compound  symmetry  case  theory  remark  result
Rh  Fm-3m, No. 225  osmium replacing rhodium at the pure edge (1/2)⟨110⟩ dislocation, Burgers vector b = 1/2⟨110⟩, ξ = ⟨112⟩, glide on (111), linear defect density of 1 per 9.3 Å  DFT (PBEsol)  the same calculation in r2SCAN missed its lab check in other metals  Eb to the dislocation, positive if attractive 0.03 eV
Cu(111) (clean surface)  -  reaction HfCl4 → HfCl3* + Cl* at a full inhibitor layer of iodoethane (bound by EtI → C2H5* + I*; 2.7 per nm²), less one molecule per cell,, at a gas pressure of 10 Pa, in a 1.48 nm² simulation cell  transition-state theory on optB88-vdW//r2SCAN+rVV10  not checked against measurements; with estimated vibrations  Arrhenius activation energy Ea with the adsorbed state as initial state, T = 250 °C 0.30 eV; decadic logarithm of the rate coefficient in s⁻¹ for reaction out of the adsorbed state at 250 °C 10.2; log10 of the backward rate constant (s⁻¹) at 250 °C 11.8; log10 of the site-normalised forward rate (s⁻¹) at 250 °C, reverse step neglected 4.1
atomic F adsorbed on fluorinated bixbyite In2O3(111), with 3.4 bridging F per nm²  -  coverage 0.56 per nm²  RPBE-D3//r2SCAN+rVV10  not checked against measurements; a self-trapped state could be lower; the gap nearly closes, so it's sensitive to the cell and method  ΔE_ads (negative means binding) -2.13 eV; E(adsorbate/surface) − E(surface) − ½E(F2) -1.15 eV
amorphous SiO2 surface bearing 4.1 OH groups per nm²  -  bis(cyclopentadienyl)ruthenium adsorbed on a full inhibitor layer of acetic acid (bound by AcOH + OH* → C2H3O2* + H2O; 3.4 per nm²), less one molecule per cell,, 1.45 nm² periodic slab model  rev-vdW-DF2//r2SCAN+rVV10  not checked against measurements; one patch of a glass that a learned potential made; the slab has a lower form  energy change on adsorption of the intact molecule (negative if bound) -0.55 eV
NbNi3  Pmmn, No. 59  r2SCAN-optimized geometry with lattice parameters a < c < b  hybrid DFT (HSE06)  -  areal ballistic conductance for transport normal to the (111) plane 0.531 ×10¹⁵ S/m²
the gas-phase reaction HfCpCl3 + SiH3OSiOSiH3 → Hf(SiCl(OSiH3)2)CpCl2  -  second reactant: a molecular model of a twofold Si, which is a silylene; surface modeled: silica  PBE0-D3(BJ)//ωB97X-D3(BJ)  not checked against measurements; another of the model's groups binds in the highest saddle, which may lie too low  singlet TS enthalpy at 298 K with respect to the isolated reactants (step 1 of 2) -36.9 kJ mol⁻¹
aqueous conversion of [CrCl(H2O)4]⁺ (square pyramidal, quintet) to [CrCl(H2O)3]⁺ (square planar, quintet)  -  reaction balanced with liquid water  ωB97M-V/SMD//B3LYP-D4 with no outer waters  not checked against measurements  ΔG° at 25 °C 12.7 kJ mol⁻¹
bare Ru(0001) slab  -  surface Ru atom (bonded to H and 9 Ru; level with the adsorbate-free surface's top heavy atom; one of 2 alike) beside the adsorbed product of the step NH3 → NH2* + H* (NH3 dissociates at a bond to H), adsorbed at an areal density of 0.99/nm²  r2SCAN ΔSCF on r2SCAN+rVV10 geometries  the product may have lower forms  Fermi-referenced Ru 3d5/2 XPS binding energy calibrated to a single measured peak 279.66 eV; XPS chemical shift of Ru 3d5/2 from the substrate component -0.34 eV; initial-state contribution to the Ru 3d5/2 core-level shift relative to the substrate peak -0.26 eV; final-state (screening) contribution to the Ru 3d5/2 binding energy shift from the substrate line -0.08 eV
baddeleyite (ZrO2)  -  Zr_{i}, charge +3, spin 1/2, about C1 symmetry, nucleus: Zr with 7 O at 2.03 to 2.38 Å and 1 Zr at 2.57 Å, part of the defect and with the most spin  r2SCAN on HSE06 geometries  not checked against measurements  ⁹¹Zr quadrupole coupling constant CQ -70.7 MHz
gas-phase reaction CH2NCCH → CH2N + CHC  -  -  optB88-vdW//PBE0-D3(BJ)  not checked against measurements  ΔH_rxn at 298 K 456.5 kJ mol⁻¹
monoclinic HfO2  P21/c, No. 14  S_{O}, charge state -1, total spin 1/2, O site with CN = 3 (avg. O–Hf 2.08 Å), point group ≈ C1  hybrid DFT (HSE06)  -  total spin-up minus spin-down population of the Hf atoms 0.67 electrons; total spin-up minus spin-down population of the O atoms 0.32 electrons; total spin-up minus spin-down population of the S atoms 0.01 electrons
CH2CH(a) → CH2(a) + CH(a) on the molybdenum (111) surface  -  -  rev-vdW-DF2  not checked against measurements  reaction energy E_rxn, non-interacting separate adsorbates -0.22 eV
first intermediate in the aqueous cleavage of the Ge-H bond of GeH(GeH3)2-H (a cluster model of germanium) by OH⁻  -  2 further explicit waters, etchant at 1 mol/L, associative path; at this point: adduct  ωB97M-V/SMD//B3LYP-D4  -  bond order (Wiberg) of the Ge–H linkage to the departing fragment 0.93; charge of the central Ge in Knizia's intrinsic atomic orbital scheme 0.55 e; leaving H atom charge (IAO) -0.10 e; WBI of the newly formed Ge–O bond 0.52
4H-SiC  -  Nb_{C}, Wyckoff 2a site, 4-fold coordinated by Si, mean neighbour distance 1.89 Å  hybrid DFT (HSE06)  -  ZPL of the conduction-band-to-defect transition (initial charge state +2) 1.82 eV; reorganisation energy λ for electron capture by a centre of charge +2 0.28 eV; mean phonon energy ħω for electron capture at q = +2 81 meV; Huang–Rhys factor S (lower bound, electron capture, q = +2) 3.5; classical activation energy for non-radiative electron capture by a centre of charge +2 2.09 eV; peak photon energy emitted if electron capture by the +2 charge state is radiative 1.54 eV
isolated Ag⁰–Ba⁰ atom pair  -  lowest state found, repulsive part of V(R), classical collision of moving Ag with stationary Ba, lab-frame projectile energy  scalar-relativistic r2SCAN  not checked against measurements  elastic stopping cross section at 179 eV 475 eV Å²; elastic stopping cross section at 536 eV 936 eV Å²; elastic stopping cross section at 1785 eV 1800 eV Å²; elastic stopping cross section at 5356 eV 2920 eV Å²
the reaction Ni(iPr-dad)2(g) + 2 SiH2Cl2(g) → NiSi(s) + SiCl2(g) + 2 CH3CN(g) + 5 C2H2(g) + 2 HCN(g) + 8 H2(g) + 2 HCl(g)  -  iPr-dad: 1,4-diisopropyl-1,4-diazabutadiene  RPBE//rev-vdW-DF2  this method missed its lab check, putting depositions too far uphill  electronic reaction energy ΔEr 18.39 eV; Gibbs free energy of reaction at 200 °C and 1 bar partial pressure of each gas 3.91 eV; Gibbs free energy of reaction at 300 °C and 1 bar partial pressure of each gas 1.40 eV; Gibbs free energy of reaction at 400 °C and 1 bar partial pressure of each gas -1.13 eV